Task: estimate the HSE06 result for the (001) face of monoclinic Y2FeC2 (yttrium iron carbide) in C2/m (11.3 Å film).
Answer: net spin moment 0.35 μB per atom

Q: What does r2SCAN give for the (11-20) surface of PtNiF2 in R-3m (8.4 Å film) (remark: doubtful)?
A: The net spin moment is 0.63 μB per atom.

Task: estimate the HSE12 result for the (110) surface of Mn2FeGa in Fm-3m (4.1 Å film).
Answer: net spin moment 2.75 μB per atom

Q: What does PBEsol give for D019 Co3Pt in P63/mmc?
A: The net spin moment is 1.40 μB per atom.

Q: What does MS2 give for tetragonal Co4AlB (cobalt aluminum boride) in I422?
A: The net spin moment is 0.92 μB per atom.

Task: estimate the BEEF-vdW result for orthorhombic intermetallic Fe4CoNi2 in Fmm2.
Answer: net spin moment 1.88 μB per atom

Task: estimate the SOGGA result for a (0001) film of intermetallic Pd3Ni (about 9 Å thick, with Pt for the outermost Pd).
Answer: net spin moment 0.47 μB per atom

Task: estimate the PBEsol result for an orthorhombic intermetallic Mg2Sc3Ni2(110) slab in Cmmm (3.6 Å film).
Answer: net spin moment 0.21 μB per atom

Task: estimate the r2SCAN result for the (100) face of tetragonal YMnVSi2 (yttrium manganese vanadium silicide) in I-4m2 (7.6 Å film) (remark: doubtful).
Answer: net spin moment 0.78 μB per atom

Task: estimate the LDA result for a tetragonal intermetallic U2Ni2Sn(100) slab in P4/mbm (10.0 Å film).
Answer: net spin moment 0.33 μB per atom

Task: estimate the r2SCAN+rVV10 result for the (110) surface of RhCo in I41/amd (6.4 Å film).
Answer: net spin moment 1.57 μB per atom

Task: estimate the rVV10 result for a sheet of monoclinic NbCr2Se6 (niobium chromium selenide) in C2/m (2 layers).
Answer: net spin moment 0.56 μB per atom

Q: What does LDA give for rutile molybdenum dioxide?
A: The net spin moment is 0.50 μB per atom.

Task: estimate the r2SCAN result for a rhombohedral intermetallic Mn2Fe5Co(11-20) slab in R3m (4.8 Å film).
Answer: net spin moment 3.00 μB per atom

Q: What does r2SCAN give for orthorhombic intermetallic MnFe2 in Fmmm?
A: The net spin moment is 1.81 μB per atom.

Q: What does PBEsol give for a (10-10) film of MnNi5 (about 7 Å thick ({11-20} on the underlying hexagonal axes))?
A: The net spin moment is 1.10 μB per atom.